Calculated properties

Q: What does DFT-LDA give for Li₂CdSnTe₂Se₂ in #42?
A: The enthalpy of formation is -0.61 eV/atom.

Task: estimate the vdW-DF2 result for Ta2HfNbC2 in P-1.
Answer: enthalpy of formation -0.57 eV/atom

Q: What does BEEF-vdW give for CsRhS₂ in #71 (remark: doubtful: it includes the strain energy of another functional's geometry)?
A: The enthalpy of formation is -0.73 eV/atom.

Task: estimate the DFT-LDA result for SrPbAlTaO₆ in #216 (remark: doubtful: it includes the strain energy of another functional's geometry).
Answer: enthalpy of formation -3.23 eV/atom

Q: What does SevenNet-l3i5+D3(BJ) (machine-learned potential) give for LiAg3ZrSe4 in P-43m?
A: The enthalpy of formation is -0.62 eV/atom.

Task: estimate the r2SCAN+D4 result for Bi₂AsSeS in #12 (remark: doubtful: it includes the strain energy of another functional's geometry).
Answer: enthalpy of formation -0.30 eV/atom

Q: What does DFT (r2SCAN) give for RbScZnBr₃Cl₃ in #1?
A: The enthalpy of formation is -1.92 eV/atom.

Task: estimate the DFT-LDA result for Zr₃ScV₄Ge₄ in #107 (remark: doubtful: it includes the strain energy of another functional's geometry).
Answer: enthalpy of formation -0.71 eV/atom

Q: What does PBEsol+D3(BJ) give for Au2CdSnS3Te in Cm (remark: doubtful: it includes the strain energy of another functional's geometry)?
A: The enthalpy of formation is -0.16 eV/atom.

Q: What does DFT (PBEsol) give for Al6As5Sb in P3m1?
A: The enthalpy of formation is -0.36 eV/atom.

Task: estimate the DFT (r2SCAN) result for Rb₂TiBr₄Cl₂ in #139.
Answer: enthalpy of formation -1.93 eV/atom

Task: estimate the DFT (r2SCAN) result for SrPbBr₂Cl₂ in #115.
Answer: enthalpy of formation -1.97 eV/atom

Q: What does DFT (PBEsol) give for chalcopyrite AgAlSe₂ in #122?
A: The enthalpy of formation is -0.57 eV/atom.

Q: What does RPA@r2SCAN give for TaNi4 in I4/m?
A: The enthalpy of formation is -0.20 eV/atom.

Task: estimate the DFT (PBEsol) result for Pt₄AgTi₄Cu in #25.
Answer: enthalpy of formation -0.64 eV/atom

Q: What does DFT (r2SCAN) give for CdGeO₃ in #167?
A: The enthalpy of formation is -1.59 eV/atom.